- Mo(110), with half a layer of O in threefold hollows (2×1), surface Mo atom (bonded to 2 O and 10 Mo, and to C of the adsorbate; 1.1 Å below the adsorbate-free surface's top heavy atom) beside intact adsorbed HfCp2Me2, coverage 0.89 per nm²: r2SCAN on r2SCAN+rVV10 geometries (remark: at best metastable, as a reacted form is lower) net Bader charge of the molybdenum atom in the ground state 0.68 e, Bader charge of Mo with the core hole (hole charge included) 0.21 e